Within PBEsol, orthorhombic IrV11(001) (#71) (d_slab = 12.5 Å) is found to have a DOS within ~0.2 eV of EF of 1.214 states/eV per atom.

tetragonal Pt2MnZr (#139) was studied in mBEEF, where its DOS within ~0.2 eV of EF equals 0.516 states/eV per atom, its average vF equals 4.451 10⁵ m/s, its spin polarisation of the electronic states near the Fermi level equals -35.63 % and its maximum local spin moment equals 4.065 μB.

Within N12, rhombohedral Al2Ag5 (#166) is found to have a DOS within ~0.2 eV of EF of 0.276 states/eV per atom.

trigonal Mo3CrC2N2(11-20) (#156) (d_slab = 4.2 Å) was studied in r²SCAN, where its DOS within ~0.2 eV of EF equals 0.645 states/eV per atom.

Within HISS, monoclinic TaSrBa2O6(010) (#12) (d_slab = 12.1 Å) is found to have a DOS within ~0.2 eV of EF of 0.614 states/eV per atom.

Within PBEsol, cubic AlFeMnW(110) (#216) (d_slab = 10.3 Å) is found to have a DOS within ~0.2 eV of EF of 0.718 states/eV per atom, a spin polarisation of the electronic states near the Fermi level of -23.37 % and a maximum local spin moment of 2.395 μB.

Within WC, tetragonal In5AgAu3(100) (#119) (d_slab = 9.2 Å) is found to have a DOS within ~0.2 eV of EF of 0.412 states/eV per atom.

orthorhombic La4GeP2(110) (#63) (d_slab = 8.1 Å) was studied in HSE06, where its DOS within ~0.2 eV of EF equals 0.647 states/eV per atom.

Within HSE06, tetragonal Al4ScY5 (#123) is found to have a DOS within ~0.2 eV of EF of 0.507 states/eV per atom.

tetragonal Ru3W(100) (#139) (d_slab = 9.5 Å) was studied in PBEsol, where its DOS within ~0.2 eV of EF equals 1.068 states/eV per atom.

Within PBEsol, a slab cut parallel to the (0001) plane of Co3V (with a thickness of about 14 Å) (remark: doubtful) is found to have a DOS within ~0.2 eV of EF of 1.004 states/eV per atom, a spin polarisation of the electronic states near the Fermi level of -22.77 % and a maximum local spin moment of 1.183 μB.

rhombohedral AlPtSr2 (#160) was studied in MS-B86bl, where its DOS within ~0.2 eV of EF equals 0.802 states/eV per atom and its average vF equals 4.326 10⁵ m/s.